Calculations on Pd2CuIn3 (No. 123) with DFT (r2SCAN) yield a number of 4d electrons per palladium atom in filled states of 9.4, an occupied Pd 4d band center relative to the Fermi level of -3.44 eV, a number of 3d electrons per copper atom in filled states of 9.8, an occupied Cu 3d band center relative to the Fermi level of -3.45 eV, a number of 5s electrons per indium atom in filled states of 1.0 and an occupied In 5s band center relative to the Fermi level of -6.65 eV. Calculations on La4Fe3IrSi4 (No. 115) with DFT (r2SCAN) yield a Drude plasma frequency of 1.81 eV, a √⟨v_F²⟩ of 1.90 ×10⁵ m/s, a figure of merit ρ0λ of 31.8 ×10⁻¹⁶ Ω m², an ωp,min of 1.70 eV, a max. plasma freq. of 2.03 eV and a resistivity–mean free path product along the best axis of 26.3 ×10⁻¹⁶ Ω m². Calculations on RbURuO6 (No. 74) with hybrid DFT (HSE06) yield a computed direct gap Eg^dir of 2.16 eV. With r²SCAN shifted to the HSE06 gap, we obtain for NaBeGaCl4 (No. 11) a refractive index n (λ → ∞) of 1.79, a high-frequency dielectric constant ε∞ of 3.21, a refractive index at 589 nm of 1.83, a long-wavelength birefringence of 0.036, a birefringence Δn at 589 nm of 0.041 and an Abbe number (νd) of 28. Calculations on C8H18Cl2N2O2Zn (P-1) with r²SCAN+rVV10 yield an elastic modulus c11 of 36.1 GPa, an elastic modulus c12 of 7.8 GPa, an elastic modulus c13 of 5.8 GPa, an elastic modulus c22 of 20.8 GPa, an elastic modulus c23 of 13.4 GPa and an elastic modulus c33 of 21.9 GPa. Calculations on Ba3Sb2F (No. 63) with r²SCAN+rVV10 yield an interband contribution to ε2 at 0.5 eV of 4.5, an interband contribution to ε2 at 0.75 eV of 4.3, an interband contribution to ε2 at 1 eV of 5.1, an interband contribution to ε2 at 1.25 eV of 2.8, an interband contribution to ε2 at 1.5 eV of 2.4 and an interband contribution to ε2 at 2 eV of 3.0. With DFT (r2SCAN), we obtain for PdCuZnGa (No. 216) a mean Bader atomic volume of palladium of 17.2 Å^3, a mean Bader atomic volume of copper of 12.5 Å^3, a mean Bader atomic volume of zinc of 11.6 Å^3 and a mean Bader atomic volume of gallium of 12.9 Å^3. Calculations on NiPd6Sb (No. 12) with DFT (r2SCAN) yield a magnetic moment on the nickel atom of 1.21 Bohr magnetons.